Pd9Si2 (#62) by r²SCAN => mean phonon frequency ⟨ω⟩ for Pd atoms 137 cm⁻¹, mean phonon frequency ⟨ω⟩ for Si atoms 275 cm⁻¹
GaSnAsO6 (#163) by r²SCAN => mean phonon frequency ⟨ω⟩ for Ga atoms 251 cm⁻¹, mean phonon frequency ⟨ω⟩ for Sn atoms 201 cm⁻¹, mean phonon frequency ⟨ω⟩ for As atoms 321 cm⁻¹, mean phonon frequency ⟨ω⟩ for O atoms 507 cm⁻¹
Zn2SiO4 (#121) by r²SCAN => F_vib(50 K) 79 meV atom⁻¹, F_vib(100 K) 78 meV atom⁻¹, F_vib(200 K) 69 meV atom⁻¹, F_vib(298 K) 53 meV atom⁻¹, F_vib(600 K) -28 meV atom⁻¹, F_vib(1000 K) -188 meV atom⁻¹
GdCuO2 (#166) by r2SCAN and HSE06 => highest infrared-active longitudinal optical mode frequency 723 cm⁻¹
CdSiN2 (I-42d), at 300 K by r²SCAN => intragrain lattice thermal conductivity along a for a grain size of 100 nm 8.7 W m⁻¹ K⁻¹, intragrain lattice thermal conductivity along b for a grain size of 100 nm 8.7 W m⁻¹ K⁻¹, single-grain lattice thermal conductivity κl (c axis, 100 nm grain) 8.3 W m⁻¹ K⁻¹
ZnTeO3 (#61), temp. 300 K by r²SCAN => cutoff frequency for 50% of the phonon heat transport 34 cm⁻¹, cutoff frequency for 90% of the phonon heat transport 128 cm⁻¹
SrB4O7 (#31), temp. 600 K by r²SCAN => κL along a 5.8 W m⁻¹ K⁻¹, lattice thermal conductivity κl in the b direction 7.3 W m⁻¹ K⁻¹, lattice thermal conductivity along the c axis 7.4 W m⁻¹ K⁻¹
TiAs2O7 (#15) by r²SCAN => maximum phonon wavenumber 1020 cm⁻¹, frequency of the highest longitudinal optical (LO) mode at the Γ point 1013 cm⁻¹, centroid of the phonon DOS 425 cm⁻¹, TD derived from the average phonon frequency 814 K, width of the widest forbidden frequency range between phonon bands 139 cm⁻¹, zero-point energy (ZPE) 79.0 meV atom⁻¹